First-principles data

cubic Ag8 B3 C1 [Pm-3m]; PET-OMAD-S (machine-learned potential); B0 136 GPa
tetragonal Ga2 Li1 Na1 S4 [I-4]; PBEsol; B0 41 GPa
tetragonal Cd1 K2 Se4 Si1 [I-42m]; BEEF-vdW; B0 21 GPa
tetragonal C1 Mo2 Si2 Sr1 [P4/mmm]; MACE-MPA-0 (machine-learned potential); B0 136 GPa
tetragonal Au1 Bi1 Cu2 Se4 [I-42m]; SevenNet-0 (machine-learned potential); B0 55 GPa
V6MoW3 [Amm2]; PET-MAD-S 1.6 (machine-learned potential); B0 184 GPa
trigonal F6 Li1 Ru1 [P312]; PBEsol; B0 27 GPa
rhombohedral Hf2 In1 N1 [R-3m]; PBEsol; B0 154 GPa
monoclinic C1 N3 V4 [P2/m]; MACE-MPA-0 (machine-learned potential); B0 306 GPa
hexagonal Al1 Cu1 Ni1 Zr1 [P6₃mc]; EAM (force field); B0 106 GPa
orthorhombic Ge2 Si4 Ta3 [C222]; PBEsol; B0 186 GPa
monoclinic As3 Ba2 In2 P1 Sr1 [Cm]; PBEsol; B0 42 GPa
orthorhombic Cu1 Se3 Sn1 Y1 [Ama2]; SevenNet-l3i5 (machine-learned potential); B0 32 GPa
tetragonal Ag2 Sb1 Ti1 [P4/mmm]; PET-OMAD-S (machine-learned potential); B0 102 GPa
ZnGePAs [Cc]; PET-OMAD-S+D3(BJ) (machine-learned potential); B0 79 GPa
trigonal Hf1 La1 O6 Sb1 [P312]; SevenNet-0+D3(BJ) (machine-learned potential); B0 131 GPa